Relaxed structures from a DFT study of Si on P's site at the In core of the 30° Shockley partial in InP (F-43m)

They can include metastable forms and reference structures, such as a clean host or a free molecule. Learned potentials proposed many of the starting structures, and made any amorphous part.

The defect in the perfect supercell (In288P287Si, charge +1), relaxed in r2SCAN:
576
Lattice="21.7031 -20.4618 0 21.7031 20.4618 0 0 0 16.707" pbc="T T T"
P 21.708 -17.9 0
In 24.118 -17.05 0.001
P 16.88 -14.493 0
P 24.114 -14.492 0
In 19.292 -13.641 0
In 26.525 -13.641 0.001
P 12.057 -11.086 -0.001
P 19.29 -11.082 0
P 26.522 -11.084 0.001
In 14.468 -10.233 0
In 21.702 -10.23 0.001
In 28.932 -10.231 0.002
P 14.468 -7.673 0
P 21.7 -7.672 0.001
P 28.931 -7.674 0.003
In 9.645 -6.822 0
In 16.879 -6.821 0
In 24.112 -6.82 0.001
In 31.342 -6.817 -0.001
P 9.647 -4.263 0
P 16.879 -4.261 0
P 24.111 -4.262 0
P 31.331 -4.259 0.021
P 38.613 -4.249 0.001
In 4.827 -3.41 0
In 12.057 -3.411 0
In 19.29 -3.409 0.001
In 26.524 -3.413 -0.001
In 33.765 -3.445 0.004
P 4.826 -0.851 0
P 12.058 -0.851 0
P 26.527 -0.854 0
P 33.758 -0.859 0.009
P 19.291 -0.85 0
P 41.005 -0.847 -0.001
In 0.007 0.004 0.001
In 7.236 0 0
In 14.469 0.001 0
In 21.703 0.002 0
P 7.236 2.558 0
P 14.469 2.562 0
P 21.703 2.56 0
P 28.938 2.554 -0.001
P 36.174 2.553 -0.001
In 9.646 3.409 0.001
In 16.88 3.413 0
In 24.115 3.411 0
In 38.584 3.408 -0.001
P 9.645 5.969 0.001
P 16.88 5.973 0
P 24.114 5.969 -0.001
P 31.349 5.964 -0.002
In 12.055 6.819 0.003
In 19.292 6.826 0
In 26.525 6.82 -0.001
In 33.76 6.816 -0.001
P 12.055 9.379 0.002
P 19.291 9.384 -0.001
P 26.525 9.378 -0.001
In 14.468 10.225 0.007
In 21.703 10.236 -0.001
In 28.936 10.23 -0.001
P 14.469 12.782 0.003
P 21.703 12.793 -0.002
P 28.938 12.788 -0.001
In 24.114 13.644 0
In 16.874 13.656 -0.001
P 24.12 16.201 -0.001
In 19.31 17.055 0.008
In 20.498 -17.051 2.088
P 20.497 -14.493 2.088
P 27.732 -14.493 2.089
In 15.675 -13.643 2.089
In 22.908 -13.641 2.089
P 15.673 -11.083 2.088
P 22.906 -11.083 2.089
P 30.142 -11.082 2.089
In 10.851 -10.234 2.088
In 18.085 -10.231 2.089
In 25.317 -10.231 2.09
In 32.552 -10.227 2.091
P 10.852 -7.675 2.088
P 18.084 -7.672 2.089
P 25.314 -7.674 2.09
P 32.555 -7.669 2.087
In 13.262 -6.822 2.089
In 20.495 -6.819 2.09
In 27.726 -6.821 2.09
In 34.969 -6.816 2.09
P 6.032 -4.263 2.088
P 13.263 -4.263 2.088
P 20.494 -4.261 2.089
P 27.714 -4.264 2.096
P 34.962 -4.258 2.116
In 8.442 -3.411 2.089
In 15.673 -3.41 2.088
In 22.906 -3.409 2.088
In 30.124 -3.415 2.098
In 37.378 -3.419 2.079
P 8.442 -0.853 2.088
P 22.907 -0.851 2.088
P 30.142 -0.854 2.09
P 37.379 -0.856 2.085
P 1.212 -0.85 2.089
P 15.675 -0.85 2.088
In 3.621 0.002 2.089
In 10.852 0 2.089
In 18.086 0.002 2.088
In 25.32 -0.001 2.087
In 32.554 -0.002 2.09
In 39.789 -0.003 2.085
P 3.62 2.56 2.089
P 10.852 2.559 2.089
P 18.086 2.562 2.088
P 25.32 2.558 2.088
P 32.554 2.56 2.089
P 39.79 2.558 2.087
In 6.03 3.411 2.089
In 13.262 3.41 2.09
In 20.498 3.413 2.088
In 27.732 3.408 2.086
In 34.968 3.405 2.087
P 13.263 5.97 2.09
P 20.497 5.972 2.088
P 27.731 5.967 2.087
P 34.967 5.966 2.087
In 8.438 6.822 2.09
In 15.674 6.819 2.09
In 22.909 6.823 2.088
In 30.142 6.817 2.087
P 15.677 9.378 2.094
P 22.908 9.381 2.087
P 30.143 9.376 2.087
In 18.087 10.238 2.089
In 25.32 10.232 2.088
P 18.086 12.794 2.086
P 25.321 12.79 2.087
In 20.498 13.646 2.089
In 27.731 13.641 2.088
P 20.515 16.202 2.095
In 22.921 17.054 2.092
P 21.704 -17.903 4.176
In 24.115 -17.05 4.177
P 16.88 -14.494 4.176
P 24.114 -14.493 4.177
In 19.291 -13.641 4.177
In 26.525 -13.64 4.178
P 12.057 -11.085 4.176
P 19.29 -11.082 4.177
P 26.525 -11.082 4.178
In 14.468 -10.232 4.177
In 21.701 -10.23 4.178
In 28.935 -10.229 4.178
P 14.468 -7.673 4.177
P 21.699 -7.672 4.178
P 28.936 -7.672 4.178
In 9.646 -6.823 4.177
In 16.878 -6.82 4.177
In 24.11 -6.82 4.179
In 31.348 -6.819 4.177
P 9.649 -4.264 4.176
P 16.878 -4.261 4.177
P 24.104 -4.262 4.18
P 31.344 -4.261 4.18
P 38.587 -4.26 4.175
In 4.829 -3.409 4.178
In 12.058 -3.411 4.177
In 19.288 -3.408 4.177
In 26.513 -3.41 4.182
In 33.758 -3.413 4.189
P 4.827 -0.852 4.177
P 12.059 -0.852 4.177
P 26.522 -0.852 4.178
P 33.76 -0.852 4.177
P 40.997 -0.851 4.175
P 19.29 -0.849 4.177
In 0.001 0.001 4.176
In 7.236 0 4.178
In 14.469 0.001 4.177
In 21.702 0.002 4.177
In 28.934 -0.002 4.177
In 36.173 -0.006 4.173
P 7.236 2.558 4.177
P 14.469 2.56 4.177
P 21.702 2.561 4.176
P 28.936 2.557 4.176
P 36.173 2.555 4.175
In 9.646 3.411 4.178
In 16.88 3.411 4.177
In 24.114 3.412 4.176
In 31.346 3.41 4.177
In 38.584 3.408 4.175
P 9.646 5.97 4.178
P 16.881 5.97 4.178
P 24.114 5.97 4.176
P 31.348 5.969 4.176
In 12.056 6.823 4.178
In 19.292 6.824 4.177
In 26.525 6.82 4.176
In 33.761 6.817 4.176
P 12.057 9.381 4.178
P 19.292 9.382 4.177
P 26.525 9.378 4.176
In 14.468 10.233 4.179
In 21.704 10.234 4.177
In 28.936 10.229 4.176
P 14.471 12.789 4.179
P 21.705 12.791 4.176
P 28.938 12.788 4.176
In 16.882 13.645 4.176
In 24.116 13.643 4.177
P 24.123 16.2 4.179
In 19.295 17.052 4.176
In 20.498 -17.051 6.265
P 20.497 -14.492 6.265
P 27.732 -14.493 6.266
In 15.675 -13.642 6.265
In 22.908 -13.64 6.265
P 15.673 -11.083 6.265
P 22.907 -11.082 6.266
P 30.143 -11.081 6.266
In 10.851 -10.233 6.265
In 18.084 -10.23 6.265
In 25.319 -10.23 6.266
In 32.553 -10.227 6.266
P 10.852 -7.674 6.265
P 18.083 -7.672 6.266
P 25.318 -7.672 6.266
P 32.555 -7.67 6.266
In 13.262 -6.821 6.265
In 20.494 -6.819 6.266
In 27.729 -6.82 6.266
In 34.968 -6.819 6.267
P 6.036 -4.264 6.264
P 13.263 -4.262 6.265
P 20.49 -4.261 6.266
P 27.724 -4.262 6.266
P 34.97 -4.263 6.265
In 8.444 -3.411 6.265
In 15.674 -3.409 6.266
In 22.899 -3.408 6.266
In 30.136 -3.413 6.266
In 37.381 -3.412 6.264
P 1.208 -0.85 6.264
P 8.443 -0.853 6.265
P 22.905 -0.85 6.265
P 30.141 -0.853 6.264
P 37.379 -0.853 6.264
P 15.675 -0.85 6.266
In 3.619 0.001 6.265
In 10.853 0 6.265
In 18.086 0.002 6.266
In 25.317 0.002 6.266
In 32.553 0 6.263
In 39.79 -0.001 6.264
P 3.619 2.559 6.265
P 10.853 2.559 6.265
P 18.086 2.561 6.266
P 25.318 2.56 6.265
P 32.554 2.56 6.263
P 39.79 2.558 6.264
In 6.029 3.412 6.265
In 13.263 3.412 6.266
In 20.498 3.413 6.266
In 27.729 3.41 6.265
In 34.968 3.407 6.264
P 13.263 5.971 6.266
P 20.497 5.972 6.265
P 27.731 5.968 6.264
P 34.967 5.966 6.264
In 8.439 6.823 6.266
In 15.674 6.823 6.266
In 22.909 6.823 6.265
In 30.141 6.821 6.264
P 15.676 9.38 6.267
P 22.909 9.38 6.265
P 30.143 9.379 6.264
In 18.087 10.235 6.266
In 25.321 10.231 6.265
P 18.088 12.792 6.265
P 25.322 12.788 6.264
In 20.499 13.645 6.265
In 27.733 13.64 6.265
P 20.502 16.202 6.264
In 22.913 17.054 6.264
In 33.759 -3.411 8.341
P 33.759 -0.85 8.349
P 24.124 16.2 8.349
P 21.705 -17.902 8.353
In 24.115 -17.05 8.353
P 16.88 -14.493 8.353
P 24.115 -14.492 8.353
In 19.292 -13.64 8.353
In 26.525 -13.639 8.354
P 12.057 -11.084 8.353
P 19.29 -11.082 8.353
P 26.525 -11.082 8.354
In 14.468 -10.231 8.353
In 21.701 -10.23 8.354
In 28.936 -10.228 8.354
P 14.468 -7.672 8.354
P 21.7 -7.671 8.354
P 28.936 -7.671 8.355
In 9.646 -6.822 8.354
In 16.879 -6.819 8.354
In 24.111 -6.82 8.354
In 31.349 -6.818 8.356
P 9.649 -4.264 8.354
P 16.878 -4.26 8.354
P 24.104 -4.262 8.352
P 31.345 -4.26 8.351
P 38.587 -4.259 8.354
In 4.83 -3.409 8.351
In 12.058 -3.41 8.354
In 19.288 -3.408 8.356
In 26.514 -3.41 8.351
P 4.827 -0.851 8.352
P 12.059 -0.851 8.354
P 26.522 -0.851 8.352
P 40.997 -0.85 8.353
P 19.291 -0.849 8.354
In 0.002 0.002 8.353
In 7.237 0.001 8.352
In 14.469 0.001 8.354
In 21.703 0.003 8.355
In 28.934 -0.001 8.353
In 36.173 -0.005 8.355
P 7.237 2.559 8.353
P 14.47 2.561 8.354
P 21.703 2.561 8.354
P 28.936 2.558 8.352
P 36.173 2.556 8.352
In 9.646 3.412 8.353
In 16.88 3.412 8.355
In 24.115 3.412 8.355
In 31.346 3.412 8.35
In 38.584 3.409 8.353
P 9.646 5.97 8.354
P 16.881 5.972 8.354
P 24.114 5.97 8.354
P 31.348 5.971 8.352
In 12.056 6.824 8.353
In 19.293 6.825 8.354
In 26.526 6.821 8.354
In 33.761 6.818 8.352
P 12.057 9.382 8.355
P 19.292 9.383 8.354
P 26.526 9.378 8.354
In 14.468 10.235 8.354
In 21.704 10.234 8.353
In 28.937 10.23 8.354
P 14.47 12.791 8.355
P 21.705 12.791 8.353
P 28.939 12.788 8.354
In 16.881 13.646 8.354
In 24.116 13.643 8.353
In 19.295 17.053 8.353
In 20.499 -17.05 10.441
P 20.497 -14.492 10.441
P 27.732 -14.492 10.442
In 15.675 -13.642 10.441
In 22.909 -13.64 10.442
P 15.674 -11.082 10.442
P 22.906 -11.082 10.442
P 30.142 -11.081 10.443
In 10.851 -10.233 10.442
In 18.085 -10.23 10.442
In 25.317 -10.23 10.442
In 32.552 -10.225 10.442
P 10.852 -7.674 10.442
P 18.084 -7.671 10.442
P 25.316 -7.673 10.442
P 32.555 -7.668 10.445
In 13.262 -6.821 10.442
In 20.496 -6.819 10.442
In 27.727 -6.82 10.443
In 34.968 -6.812 10.445
P 6.032 -4.262 10.441
P 13.263 -4.262 10.443
P 20.494 -4.26 10.443
P 27.715 -4.263 10.436
P 34.961 -4.254 10.414
In 8.442 -3.411 10.442
In 15.673 -3.409 10.443
In 22.906 -3.409 10.444
In 30.125 -3.414 10.435
In 37.377 -3.417 10.449
P 8.443 -0.852 10.441
P 22.908 -0.85 10.443
P 30.141 -0.853 10.438
P 37.379 -0.854 10.442
P 1.213 -0.849 10.439
P 15.675 -0.849 10.443
In 3.622 0.003 10.44
In 10.852 0 10.442
In 18.086 0.003 10.443
In 25.321 0 10.444
In 32.553 0.003 10.436
In 39.79 -0.001 10.443
P 3.62 2.56 10.441
P 10.853 2.56 10.441
P 18.086 2.562 10.443
P 25.32 2.558 10.442
P 32.553 2.564 10.438
P 39.791 2.559 10.441
In 6.03 3.412 10.441
In 13.263 3.412 10.442
In 20.498 3.414 10.443
In 27.732 3.408 10.443
In 34.968 3.407 10.441
P 13.263 5.972 10.442
P 20.497 5.972 10.442
P 27.732 5.967 10.442
P 34.967 5.968 10.441
In 8.439 6.823 10.441
In 15.674 6.822 10.442
In 22.909 6.824 10.442
In 30.143 6.818 10.443
P 15.677 9.381 10.44
P 22.909 9.381 10.442
P 30.143 9.377 10.442
In 18.087 10.239 10.443
In 25.32 10.233 10.442
P 18.086 12.796 10.444
P 25.321 12.79 10.442
In 20.498 13.647 10.441
In 27.732 13.641 10.442
P 20.515 16.203 10.432
In 22.922 17.055 10.437
P 21.708 -17.899 12.529
In 24.118 -17.049 12.529
P 16.88 -14.492 12.529
P 24.115 -14.491 12.53
In 19.292 -13.64 12.53
In 26.526 -13.64 12.53
P 12.057 -11.085 12.53
P 19.29 -11.081 12.53
P 26.523 -11.083 12.53
In 14.468 -10.232 12.53
In 21.702 -10.229 12.53
In 28.933 -10.229 12.53
P 14.468 -7.673 12.531
P 21.7 -7.671 12.531
P 28.933 -7.673 12.53
In 9.646 -6.822 12.53
In 16.879 -6.82 12.531
In 24.112 -6.82 12.531
In 31.344 -6.814 12.534
P 9.648 -4.263 12.53
P 16.879 -4.261 12.531
P 24.111 -4.262 12.531
P 31.333 -4.257 12.509
P 38.614 -4.248 12.526
In 4.827 -3.409 12.53
In 12.057 -3.41 12.531
In 19.29 -3.408 12.531
In 26.524 -3.412 12.533
In 33.767 -3.435 12.528
P 4.827 -0.851 12.529
P 12.059 -0.85 12.53
P 26.527 -0.853 12.531
P 33.756 -0.852 12.514
P 19.291 -0.849 12.531
P 41.006 -0.846 12.528
In 0.008 0.005 12.528
In 7.237 0 12.53
In 14.469 0.002 12.531
In 21.704 0.002 12.531
In 28.941 -0.006 12.532
In 36.171 -0.012 12.536
P 7.236 2.559 12.53
P 14.469 2.562 12.53
P 21.703 2.56 12.53
P 28.939 2.555 12.53
P 36.174 2.555 12.529
In 9.646 3.41 12.53
In 16.881 3.413 12.531
In 24.115 3.411 12.531
In 31.35 3.404 12.531
In 38.585 3.409 12.529
P 9.645 5.97 12.53
P 16.881 5.974 12.531
P 24.114 5.97 12.53
P 31.349 5.965 12.531
In 12.055 6.821 12.53
In 19.293 6.827 12.531
In 26.526 6.821 12.531
In 33.761 6.816 12.53
P 12.055 9.382 12.531
P 19.291 9.384 12.531
P 26.526 9.379 12.53
In 14.467 10.23 12.528
In 21.703 10.237 12.53
In 28.937 10.23 12.53
P 14.467 12.789 12.533
P 21.703 12.794 12.53
P 28.938 12.788 12.53
In 24.115 13.644 12.53
In 16.873 13.658 12.532
P 24.121 16.202 12.529
In 19.31 17.056 12.52
In 20.507 -17.043 14.618
P 20.5 -14.486 14.618
P 27.728 -14.496 14.619
In 15.675 -13.644 14.618
In 22.912 -13.637 14.619
P 15.673 -11.084 14.618
P 22.907 -11.08 14.619
P 30.131 -11.091 14.62
In 10.851 -10.234 14.619
In 18.085 -10.231 14.619
In 25.319 -10.229 14.62
P 10.852 -7.674 14.618
P 18.084 -7.672 14.619
P 25.317 -7.672 14.62
P 32.539 -7.693 14.62
In 13.262 -6.822 14.619
In 20.496 -6.82 14.62
In 27.729 -6.82 14.62
In 34.943 -6.82 14.627
P 6.032 -4.262 14.618
P 13.263 -4.262 14.619
P 20.494 -4.261 14.619
P 27.732 -4.262 14.619
Si 34.975 -4.246 14.614
In 8.442 -3.411 14.619
In 15.674 -3.409 14.619
In 22.907 -3.41 14.62
In 30.153 -3.423 14.618
In 37.371 -3.411 14.617
P 8.442 -0.852 14.618
P 22.909 -0.851 14.619
P 30.148 -0.859 14.618
P 1.211 -0.849 14.617
P 15.675 -0.849 14.619
P 37.407 -0.836 14.616
In 3.621 0.001 14.618
In 10.852 0 14.619
In 18.086 0.002 14.619
In 25.322 -0.001 14.619
In 32.566 -0.019 14.617
In 39.804 0.015 14.617
P 32.557 2.548 14.618
P 3.619 2.559 14.618
P 10.852 2.56 14.619
P 18.086 2.562 14.619
P 25.32 2.558 14.618
P 39.8 2.573 14.617
In 6.029 3.409 14.619
In 13.263 3.412 14.619
In 20.498 3.414 14.619
In 27.733 3.408 14.618
In 34.967 3.403 14.618
P 13.263 5.973 14.619
P 20.497 5.972 14.619
P 27.732 5.967 14.618
P 34.967 5.965 14.618
In 8.435 6.814 14.619
In 15.674 6.824 14.619
In 22.909 6.824 14.619
In 30.142 6.818 14.618
P 15.674 9.385 14.619
P 22.908 9.382 14.618
P 30.143 9.377 14.618
In 10.838 10.216 14.62
In 18.085 10.242 14.619
In 25.32 10.233 14.618
P 18.083 12.798 14.618
P 25.32 12.79 14.618
In 20.495 13.649 14.618
In 27.731 13.641 14.618
P 20.506 16.206 14.617
In 22.915 17.054 14.618
In 28.941 -0.007 16.705
In 36.171 -0.014 16.698
In 31.35 3.403 16.704
